First-principles data

HSE06 run on Ga2Ba2O5 in C2/m finished: calculated energy band gap = 4.53 eV
MACE-MPA-0 (machine-learned potential) run on PdPt2Ti2 in P4/mbm finished: shear modulus (VRH average) = 47.57 GPa, E_Hill = 130.2 GPa, C11 = 201.4 GPa, C12 = 163.6 GPa, C13 = 131.6 GPa, C33 = 231.8 GPa
GGA-PBEsol run on Mg4AgIn5 in P4/mmm finished: electronic density of states near the Fermi level (within about 0.4 eV) = 0.375 states/eV per atom
GGA-PBEsol run on (110) AlRhFeHf surface in F-43m, thickness t = 6.5 Å finished: electronic density of states near the Fermi level (within about 0.2 eV) = 0.950 states/eV per atom, spin polarization near the Fermi level = -36.00 %, largest atomic spin magnetic moment = 1.639 Bohr magnetons
r²SCAN run on YCo3Cu2 in P6/mmm, neutral B interstitial, 36-atom cell finished: maximum atomic displacement in the host lattice = 0.323 angstrom
r²SCAN+rVV10 run on BiGaPt2Zr2 in I-42d finished: E_form = -0.98 eV atom⁻¹
r²SCAN run on AgLaBaS3 in Cmcm, Sb incorporated on the S sublattice (5-fold site), sublattice concentration 1/18 finished: total spin moment per cell = 1 Bohr magnetons, largest atomic spin magnetic moment = 0.323 Bohr magnetons
PET-MAD-S 1.6 (machine-learned potential) run on Tl5Te2Br in I4/mcm, neutral Tl-on-Te antisite defect, pure-element reservoirs, 32-atom supercell finished: E_form = 2.23 eV
r²SCAN+SOC run on (010) Rh4Ir5 surface in Immm, thickness t = 8.1 Å (remark: doubtful: it includes the strain energy of another functional's geometry) finished: E_surf = 3.03 J m-2
r²SCAN run on Ni2PO5 in Fddd, C incorporated on the P sublattice, sublattice concentration 1/4 finished: electronic density of states near the Fermi level (within about 0.4 eV) = 0.351 states/eV per atom, total spin moment per cell = 0.005 Bohr magnetons, largest atomic spin magnetic moment = 1.367 Bohr magnetons
AM05 run on Sn2GeTeSe3 in Cm (remark: doubtful: it includes the strain energy of another functional's geometry) finished: Sn2GeTe4–Sn2GeSe4 mixing energy (C2/m endmembers as reference) = 10.94 meV/atom
PET-MAD-S 1.6 (machine-learned potential) run on Cu8GaAl2 in P-1 finished: wavenumber of the lowest-lying optical phonon at the Brillouin zone centre (negative if imaginary) = 102.4 cm⁻¹
GGA-PBEsol run on AuBa2O4 in I4/mmm finished: E_form = -1.72 eV atom⁻¹
r²SCAN+SOC run on Mo4V in R-3m, Zr incorporated on the vanadium sublattice, sublattice concentration 1/7 (remark: doubtful: it includes the strain energy of another functional's geometry) finished: substitutional energy = 0.59 eV
r²SCAN+rVV10 run on (110) Pb6S5Te surface in P2/m, thickness t = 11.0 Å finished: E_surf = 0.51 J m-2
MACE-MPA-0 (machine-learned potential) run on ordered Cu2Sn0.5Si0.5Te3 in Cm finished: shear modulus (VRH average) = 18.53 GPa, E_Hill = 49.06 GPa, highest phonon frequency at q = 0 for the cell used in the calculation = 302.0 cm⁻¹, Cu2SnTe3–Cu2SiTe3 mixing energy (Imm2 endmembers as reference) = -1.509 meV/atom, Poisson's ratio (Voigt–Reuss–Hill average) = 0.324, longitudinal sound speed in the polycrystalline material = 3.519 km/s
MACE-MPA-0 (machine-learned potential) run on ordered Hf0.2Zr0.2Ti0.6N in R3m finished: E_form = -1.75 eV atom⁻¹
SevenNet-0 (machine-learned potential) run on Ga2Ni5Sb in I4/mmm finished: shear modulus (VRH average) = 36.54 GPa, E_Hill = 102.0 GPa, C11 = 214.3 GPa, C12 = 132.2 GPa, C13 = 147.9 GPa, C33 = 186.3 GPa
PBEsol+DMFT run on Nb2FeBa3O9 in P-3m1, Ti incorporated on the Nb sublattice, sublattice concentration 1/6 finished: largest paramagnetic-state d-shell local moment at long times = 4.760 Bohr magnetons, maximum short-time (τ = 0) d-shell moment = 4.784 Bohr magnetons
HSE06 run on CoAuNa2O4 in Amm2 (remark: not the ground state) finished: calculated largest Eg near the Fermi energy = 3.177 eV, calculated HOMO-LUMO gap = 3.177 eV, largest atomic spin magnetic moment = 1.738 Bohr magnetons
r²SCAN run on Sc3BSn in Pm-3m, C incorporated on the B sublattice, with 25% carbon finished: cell parameter a = 4.615 angstrom, average bond length at the dopant site (6 nearest neighbors) = 2.282 angstrom, lattice volume change on a per-atom basis = -2.012 %
r²SCAN run on RuTiSi in Pnma finished: E_form = -0.88 eV atom⁻¹
SOGGA run on Ni5Sc4La in P4/mmm finished: calculated energy band gap = 0.00 eV
PET-OMat-S (machine-learned potential) run on In3AgAu12 in Amm2, neutral Ag-on-In antisite defect (site 1 of 2), pure-element reservoirs, 32-atom supercell finished: E_form = 0.34 eV